Computed values

Formula	Symmetry	Case	Functional	Result
Be4 Cd1 Se5	I-4m2	-	hybrid DFT (HSE06)	calculated bandgap 3.27 eV
C2 F1 Ti3	P-4m2	C-site N, 12.5% N doping	DFT (LDA)	DOS near EF (about ±0.4 eV) 0.716 states/eV per atom
PbF2 (lead(II) fluoride)	-	thin film exposing the (001) face, approximately 8 Å thick, with Cd on the outermost Pb sites	DFT-PBEsol	mean nearest-neighbour distance 2.272 Å; thickness t measured between outermost atomic centres 5.747 Å; separation between a replacement atom and the closest atom in the rest of the thin film 2.151 Å
Cu1 Ga1 I4	I-4	neutral Ga vacancy defect, 30-atom simulation cell	PBEsol+D3(BJ)	cell spin magnetic moment 1 Bohr magnetons; highest spin moment of any atom 0.203 Bohr magnetons
ScBi2AlO6	R3	neutral Li interstitial, 40-atom cell, from the pure elements	PET-OMat-S (machine-learned potential)	formation enthalpy 0.05 eV
In2 N3 Y1 (001)	Immm	19.9 Å thick film	DFT-PBE	work function 4.84 eV
Ga1 In1 Se1 Te1	P3m1	-	PBE+D3(BJ)	C13 12.82 GPa; C33 35.25 GPa; C44 11.81 GPa
AlVC2	P63mc	(10-10) surface, 8.6 Å film	DFT-PBEsol	ionization potential 5.21 eV